Simulation summary

r2SCAN on r2SCAN+rVV10 geometries predicts that the reaction Si-O + H2 → Si-H + H-O of one molecule with one Si-O bond in amorphous Zn2SiO4 (at one 1.6 Å bond picked as typical, with the attacked Si bonded to 4 O, and the leaving O to 1 Si and 2 Zn at angles of 96° and 149° to the bond) (remark: not checked against measurements; a learned potential made the glass; the search is unsure in glasses with a metal) has an energy of the molecule beside the bond before it reacts (relative to the free gas and the empty glass) of 0.22 eV. rev-vdW-DF2 gives the band of the umbrella of CH3 bonded to N (mixed with the antisymmetric deformation of CH3 bonded to N; 2 modes per cell) at the reacting site before the step NMe2* → MeN=CH2* + H* (earlier: NMe2 is adsorbed alone) on adsorbate-free Ru(0001) (1.0 nm² supercell) (remark: not checked against measurements) an infrared intensity (per cell, field normal to the surface) of 3.1 km/mol. r2SCAN on HSE06 geometries predicts that the Be-Si pair (Be_Al–Si_Al) in wurtzite AlN [P63mc] (charge +1, spin 1/2, about Cs symmetry, nucleus: N with 4 Al at 1.89 to 1.90 Å, 2.89 Å from the atom with the most spin, mean of 2 alike) (remark: in a test radical the isotropic part was over 25% off the all-electron value) has an isotropic ¹⁴N hyperfine coupling a of 4.45 MHz and an axial ¹⁴N hyperfine coupling b (A∥ = a + 2b) of 2.80 MHz. DD-PBE0 on HSE06 geometries predicts that the Nb-Si pair (Nb_Hf–Si_Hf) in monoclinic HfO2 (charge 0, spin 1/2, about C1 symmetry, nucleus: Nb with 7 O at 2.01 to 2.27 Å, part of the defect and with the most spin) (remark: not checked against measurements; the sign means little, as η is near 1) has a quadrupole coupling eQVzz/h of ⁹³Nb of -78.7 MHz. DFT-r2SCAN predicts that an In atom (bonded to 5 O; to 6 O without the defect; 3.14 Å from the defect) at an O vacancy holding two H (charge 0; as two H on metals; the missing O was bonded to 3 Ga; nearest metals Ga at 1.9 Å, Ga at 1.9 Å, Ga at 2.1 Å, Ga at 3.1 Å and Ga at 3.6 Å) in amorphous In-Ga oxide (In:Ga = 1:5) (remark: not checked against measurements; a learned potential made the glass; with the core hole its sign may differ) has an initial-state In 1s binding-energy shift (relative to its element's mean in the defect-free film) of -0.15 eV and an initial-state In 1s binding-energy shift (relative to the same atom without the defect) of -0.05 eV. ωB97M-V/SMD//B3LYP-D4 predicts that the aqueous cleavage of the Ge-Ge bond of GeH2-Ge on an edge of a ten-atom cage cut from germanium and capped with H, as on a (100) face (a cluster model of germanium) by HF (3 extra explicit H2O, [etchant] = 1 M, direct route, no adduct) (remark: this method missed its lab check) has a Gibbs energy of the reactant complex relative to the separated reactants (25 °C) of 23.4 kJ/mol, a Gibbs energy of the transition state relative to the separated reactants (Ge-F forms, Ge-Ge breaks and 4 H transfers, 25 °C) of 163.4 kJ/mol and a Gibbs energy of the product complex relative to the separated reactants (25 °C) of 37.9 kJ/mol. r2SCAN+rVV10//rev-vdW-DF2 gives the reaction Pt(CH3)3Cp(g) + (CH3)3CNH2(g) → Pt(s) + CH3C(CH2)NH2(g) + 9/2 C2H4(g) (remark: this method missed its lab check, putting depositions too far uphill) an electronic reaction energy of 2.22 eV, a reaction free energy with each gas at 1 bar (200 °C) of -0.62 eV, a reaction free energy with each gas at 1 bar (300 °C) of -1.16 eV and a reaction free energy with each gas at 1 bar (400 °C) of -1.68 eV. RPBE//rev-vdW-DF2 predicts that the reaction Ru(tmm)(CO)3* → Ru(CH2C(CH)CH2)(CO)3* + H* on Al-terminated RuAl(100) precovered with 1.9 tmm per nm² (1.61 nm² cell, tmm: trimethylenemethane) (remark: the reactant is unbound in this method, so this means little) has an activation barrier from the adsorbed reactant of 0.84 eV. DFT-HSE06 predicts that a Ge vacancy near the SiO2/strained Si0.5Ge0.5(001) interface (in-plane lattice parameter of Si) (distance into Si0.5Ge0.5 from interface 1: 2.1 Å, first coordination shell of 2 Ge and 2 Si) (remark: one site in one model; shallow levels aren't counted; the defect moves or rebonds away from this site; includes a wider rearrangement of the stack; the carrier is trapped on other atoms nearby; its rebonding leaves an atom further out short of a bond) has a stable charge with the Fermi level at the VBM of Si0.5Ge0.5 of 0.00 e and a stable charge with the Fermi level at the CBM of Si0.5Ge0.5 of -2 e. DFT-r2SCAN predicts that an O atom (bonded to 1 In and 2 Ga; to 1 In and 3 Ga without the defect; 2.80 Å from the defect) at an O vacancy with one H 3.6 Å away (charge -1; as H on metal; the missing O was bonded to 1 In and 2 Ga; the metals nearest to the vacant site are In at 1.5 Å, Ga at 1.7 Å, In at 2.5 Å, Ga at 3.0 Å and Ga at 3.3 Å) in non-crystalline In-Ga oxide of metal composition In:Ga = 1:2 (remark: such values missed their lab check; a learned potential made the glass; metals trap two of the electrons, and in HSE06 such forms are almost never as stable as charge +1) has a quadrupole coupling C_Q of ¹⁷O of 3.97 MHz and a field-gradient asymmetry η of 0.29. r2SCAN with HSE06 band edges gives Bi at the Hf position (Bi_Hf) in HfZrO4 [P21] (atomically ordered alloy, growth limit most favourable to defect formation, bismuth and hafnium chemical potentials of -1.56 and -9.21 eV, respectively, measured from the elements) (remark: not checked against measurements) a formation energy with Fermi level at valence band top (charge +1) of -0.56 eV, a formation energy with Fermi level at valence band top (charge 0) of 1.41 eV, a formation energy with Fermi level at valence band top (charge -1) of 3.33 eV and a formation energy with Fermi level in mid gap of 0.47 eV. PBEsol (partly with r2SCAN force constants) + T-matrix and Boltzmann transport predicts that Sb at the Zn position (Sb_Zn) in B4 ZnO (1 × 10²⁰ cm⁻³ defects in the +2 charge state, 1 unpaired electron each, excluding scattering by free carriers) (remark: the same calculation in r2SCAN missed its lab check on dopants that give free carriers; the defect's scattering is probably a little low; leaves out scattering by the defect's spin or reorientation) has a mean phonon-defect scattering rate from the force-constant change alone (1.5 THz) of 68 ns⁻¹, a mean phonon-defect scattering rate from the force-constant change alone (2 THz) of 87 ns⁻¹, a mean phonon-defect scattering rate from the force-constant change alone (3 THz) of 68 ns⁻¹ and a mean phonon-defect scattering rate from the force-constant change alone (4 THz) of 53 ns⁻¹.